| compound | case | theory | remark | intensity-weighted average harmonic wavenumber [1/cm] |
|---|---|---|---|---|
| α-cristobalite SiO2(101) with 4.9 single silanols per nm² | band of the rock of CH3 bonded to Si (mixed with the antisymmetric Si-C stretch of CH3 bonded to Si; motion of the slab's own bonds; the 3rd highest in wavenumber of 3 such; 2 modes per cell) at the reacting site before the step O-SiMe3* + SiH2Cl2 → O-SiH2Cl* + SiMe3Cl (earlier: SiMe3(NMe2) binds at O-H and loses NMe2 as HNMe2), 1.6 nm² cell | rev-vdW-DF2 | such values missed their lab check in r2SCAN+rVV10; less sure, as it couples to atoms that were held | 659 |